Crystal; System; Method; Remark; Result
amorphous In-Zn oxide (In:Zn = 1:5); "O atom (bonded to 2 In and 2 Zn; 3.10 Å from the defect) at an O vacancy (charge +2; the missing O was bonded to 2 In and 2 Zn; nearest metals In at 2.4 Å, In at 2.5 Å, Zn at 2.6 Å, Zn at 2.6 Å and Zn at 3.4 Å)"; LAK on r²SCAN geometries; "such values missed their lab check; a learned potential made the glass"; ¹⁷O quadrupole coupling constant (C_Q) 2.49 MHz
a-In-Zn-O (cation ratio In:Zn = 5:1); "O atom (bonded to 3 In; 3.24 Å from the defect) at interstitial H (charge -1; as a hydroxyl; nearest metals Zn at 2.4 Å, Zn at 2.4 Å, Zn at 2.5 Å, In at 2.5 Å and In at 3.1 Å)"; LAK on r²SCAN geometries; "such values missed their lab check; a learned potential made the glass; metals trap two of the electrons, and in HSE06 such forms are almost never as stable as charge +1; includes a lasting rearrangement of the glass; the sign means little, as η is near 1"; ¹⁷O quadrupole coupling constant (C_Q) 3.53 MHz
a-Ga-Zn-O (cation ratio Ga:Zn = 1:1); "O atom (bonded to 2 Ga and 1 Zn; 1.59 Å from the defect) at interstitial H (charge -1; as a hydroxyl; nearest metals Ga at 2.4 Å, Zn at 2.5 Å, Zn at 2.5 Å, Ga at 2.8 Å and Ga at 3.0 Å)"; r2SCAN; "such values missed their lab check; a learned potential made the glass; metals trap two of the electrons"; "¹⁷O quadrupole coupling constant (C_Q) 3.48 MHz; EFG tensor asymmetry 0.44"
amorphous In-Ga-Zn oxide (In:Ga:Zn = 2:1:1); "O atom (bonded to 2 In and 1 Zn; to 3 In and 1 Zn without the defect; 2.66 Å from the defect) at interstitial H (charge -1; as a hydroxyl; nearest metals Zn at 2.6 Å, In at 2.7 Å, In at 3.0 Å, In at 3.1 Å and In at 3.1 Å)"; LAK on r²SCAN geometries; "such values missed their lab check; a learned potential made the glass; metals trap two of the electrons, and in HSE06 such forms are almost never as stable as charge +1; includes a lasting rearrangement of the glass"; ¹⁷O quadrupole coupling constant (C_Q) -3.57 MHz